Computed values

| Crystal | Symmetry | System | Method | Remark | Result |
|---|---|---|---|---|---|
| wurtzite AlN | P63mc | Be on Al's site next to a vacancy of Al, in the lowest form on its migration path | DFT-HSE06 | the pair may not be bound; a rival form or path lies close; not checked against measurements | relaxation volume at charge -4, Fermi level at the top of the valence band 4.7 Å³; relaxation volume (charge state -4, electron reservoir at the CBM) -23.3 Å³ |
| WSi₂ | I4/mmm | Bᵢ defect | DFT-r2SCAN | - | relaxation volume V_rel calculated with a supercell of 225 lattice sites 6.8 Å³; separation between the defect atom and its nearest Si neighbour 1.99 Å; QTAIM charge of the B defect atom -2.34 e |
| alpha-quartz SiO₂ | P3₂21 | Sc_Si defect, ground-state configuration in each charge state | DD-r2SCAN | not checked against measurements | relaxation volume at charge -1, Fermi level at the top of the valence band 23.7 Å³; relaxation volume (charge state -1, electron reservoir at the CBM) 3.0 Å³; slope of defect formation energy vs. (001) biaxial tensile strain, charge state -1, Fermi level at VBM -106 meV/%; strain derivative of the defect formation energy for uniaxial stress along [100] (tensile strain positive), charge state -1, EF at the VBM, minimum over defect orientations -72 meV/%; upper limit over orientations of the formation energy vs. tensile strain slope, uniaxial stress along [100], charge -1, Fermi energy at the valence band edge 9 meV/% |
| monoclinic HfO₂ | - | Co_Hf defect, ground-state configuration in each charge state | DFT-r2SCAN | not checked against measurements | relaxation volume at charge -2, Fermi level at the top of the valence band 2.9 Å³; relaxation volume (charge state -2, electron reservoir at the CBM) 1.2 Å³ |
| fcc Ir | Fm-3m | Si on Ir's site next to a vacancy of Ir, in the lowest form on its migration path | DFT-r2SCAN | the same calculation in PBEsol missed its lab check | trace of the relaxation volume tensor -6.8 Å³ |
| fcc Al | - | Ga_Al defect | RPBE | the same calculation in PBEsol missed its lab check | trace of the relaxation volume tensor 1.7 Å³; biaxial strain coefficient of the formation energy, (111) plane, tensile strain positive -9 meV/%; strain derivative of the defect formation energy under uniaxial tension along [100] -2 meV/% |
| MgO | Fm3̄m | V_O-Na_Mg associate, ground-state configuration in each charge state | DD-r2SCAN | not checked against measurements | relaxation volume at charge +1, Fermi level at the top of the valence band 7.8 Å³; relaxation volume (charge state +1, electron reservoir at the CBM) 18.1 Å³; (dE_f/dε_∥)_min over orientations, (001) biaxial strain, tension positive, q = +1, EF = E_VBM -176 meV/%; upper bound over defect orientations of the formation energy change per unit tensile biaxial strain in the (001) plane, charge +1, Fermi level at VBM -96 meV/%; strain derivative of the defect formation energy for uniaxial stress along [110] (tensile strain positive), charge state +1, EF at the VBM, minimum over defect orientations -82 meV/%; upper limit over orientations of the formation energy vs. tensile strain slope, uniaxial stress along [110], charge +1, Fermi energy at the valence band edge -45 meV/% |
| fcc Rh | - | Ir_Rh defect | DFT-r2SCAN | the same calculation in PBEsol missed its lab check | trace of the relaxation volume tensor 0.4 Å³; biaxial strain coefficient of the formation energy, (111) plane, tensile strain positive -12 meV/%; strain derivative of the defect formation energy under uniaxial tension along [100] -3 meV/% |